| Crystal | Symmetry | System | Functional | Remark | Result |
|---|---|---|---|---|---|
| V5Cr4Ni | P4/mmm | (110) surface, 4.1 Å film | DFT (PBEsol) | - | surface energy 3.03 J/m2 |
| In3Al4N7 | Imm2 | P substituting for N (next to 3 Al and 1 In), 1 in 14 | r2SCAN meta-GGA | - | calculated largest Eg near the Fermi energy 1.039 eV; calculated E_LUMO − E_HOMO 1.039 eV |
| tetragonal Cr₈Rh | I4/mmm | (101) slab, d_slab = 10.8 Å | r2SCAN meta-GGA | - | surface energy 3.35 J/m2 |
| monoclinic Pd₂SeS₃ | P2₁ | neutral V_Pd (next to 2 S and 2 Se), periodic cell with 24 atoms | MS2 | - | calculated largest Eg near the Fermi energy 0.438 eV; calculated E_LUMO − E_HOMO 0.000 eV |
| tetragonal Zr₂Ru₃In | P4/mmm | neutral V_Zr, periodic cell with 24 atoms | r2SCAN meta-GGA | - | density of states within about 0.4 eV of the Fermi energy 0.659 states/eV per atom |
| HgZn4S4Se | Imm2 | (100) surface, 7.8 Å film | HSEsol | - | calculated lowest direct band-gap energy E_dir 2.409 eV |
| monoclinic Zn₈AlGa | C2/m | - | r²SCAN-L | doubtful: it includes the strain energy of another functional's geometry | formation energy 0.06 eV per atom |
| Mg3PtAu2 | P4/mmm | (110) surface, 4.5 Å film | DFT (PBEsol) | - | WF 3.81 eV |
| orthorhombic Sc₇AlN₈ | Pmmm | P_N (site 1 of 4), substituted fraction x = 1/16 | HSE06 hybrid DFT | - | calculated largest Eg near the Fermi energy 0.779 eV; calculated E_LUMO − E_HOMO 0.779 eV |
| Nb4WMo5 | P4/mmm | neutral Mo vacancy (site 1 of 3), 40-atom cell | DFT (PBEsol) | - | density of states within about 0.4 eV of the Fermi energy 0.669 states/eV per atom |
| orthorhombic Sc₃NiZn₂ | Cmmm | (010) slab, d_slab = 13.7 Å | r2SCAN meta-GGA | - | surface energy 1.45 J/m2 |
| trigonal Ta₂Mo₂Se₅Te₃ | P3m1 | neutral Ta_Mo (next to 6 Se), periodic cell with 36 atoms | HSE06 hybrid DFT | doubtful | net spin magnetisation per cell 5.996 μB |
| rhombohedral Mg₄CdTe₅ | R3m | (112̄0) slab, d_slab = 4.6 Å | HSE06 hybrid DFT | - | E_vac − E_VBM 6.35 eV |
| monoclinic NiAgCuAl₄ | Pm | - | AM05 | - | calculated energy band gap 0.00 eV |
| Zr3TiAs4 | P3m1 | (11-20) surface, 9.3 Å film | r2SCAN meta-GGA | - | calculated energy band gap 0.00 eV |
| Ti3Ru4Zn | R-3m | - | DFT (PBEsol) | - | density of states within about 0.2 eV of the Fermi energy 0.619 states/eV per atom; GH 96.51 GPa; Young's modulus E in the Hill approximation 253.7 GPa; second-order elastic constant C11 357.3 GPa; second-order elastic constant C12 167.0 GPa; second-order elastic constant C13 161.7 GPa |
| Fe3Ge | Pm-3m | Li substituting for Fe, 1 in 24 | DFT (PBEsol) | - | a 3.581 angstrom; avg. dopant–NN distance (12 neighbors) 2.535 angstrom; relative variation of the volume per atom -0.225 % |
| monoclinic Ca₂LaYAl₄Si₄ | C2/m | - | SevenNet-0 (machine-learned potential) | - | formation energy -0.53 eV per atom |
| SrGaSi | P-6m2 | - | HSE06 hybrid DFT | - | density of states within about 0.2 eV of the Fermi energy 0.306 states/eV per atom; avg. Fermi velocity vF 7.143 10⁵ m/s |
| hexagonal Sc₃PdAl₃Si₂ | P6̄2m | (101̄0) slab, d_slab = 22.8 Å | WC | - | WF 2.96 eV |
| monoclinic Sr₂AlGeP | P2₁/m | - | PET-OMAD-S (machine-learned potential) | - | bulk modulus K 34 GPa |
| Mg2AgInSe4 | I-42m | - | SCAN | doubtful: it includes the strain energy of another functional's geometry | formation energy -0.95 eV per atom |
| trigonal TaTi₂SiC₄ | P3m1 | (112̄0) slab, d_slab = 8.2 Å | DFT (PBEsol) | - | density of states within about 0.2 eV of the Fermi energy 0.241 states/eV per atom |
| α-MoB | - | - | DFT (PBEsol) | - | density of states within about 0.2 eV of the Fermi energy 0.333 states/eV per atom |
| tetragonal CaPd₂Au₄ | I4/mmm | (101) slab, d_slab = 4.2 Å | DFT (PBEsol) | doubtful | density of states within about 0.2 eV of the Fermi energy 0.416 states/eV per atom |
| cubic MgScIrNi | F4̄3m | Au_Ir, substituted fraction x = 1/8 | r2SCAN meta-GGA | - | a 6.267 angstrom; avg. dopant–NN distance (8 neighbors) 2.768 angstrom; relative variation of the volume per atom 1.159 % |
| tetragonal Ti₄MoAl₃ | I4/mmm | - | HSE06 hybrid DFT | - | V/N 15.8 Å^3/atom |
| AuBiO₂ | - | (001)-cut slab, ~12 Å thick, indexed on the ordered crystal's axes | MGGAC | - | EA 3.25 eV |
| Sr₂CaAg₆ | - | (101̄0)-cut slab, ~7 Å thick ({11-20} of the parent hexagonal lattice), outermost Ag replaced by Cd | HSEsol | - | WF 3.47 eV |
| In2GaAlP2As2 | C2 | - | DFT (PBEsol) | - | bulk modulus K 69 GPa |
| orthorhombic Zr₄Pd₂Bi₃Sb₃ | Fmm2 | - | r2SCAN meta-GGA | - | formation energy -0.51 eV per atom |
| Si2CN4 | Pc | Te substituting for N (3-fold site), 1 in 16 | WC | doubtful | calculated largest Eg near the Fermi energy 1.571 eV |